DFT results

With HISS, we obtain for Ru2Ni2Cu3 [R3m] a D(E) averaged from about 0.2 eV below to about 0.2 eV above EF of 0.487 states/eV per atom. Calculations on the neutral V_{S} defect (site 2 of 7) in TaW3S7Se [Cm] (24-site supercell) with r²SCAN+D3(BJ) yield a mean outward displacement of first-shell atoms from the defect site of -0.037 Å and a greatest distance moved by any host atom of 0.046 Å.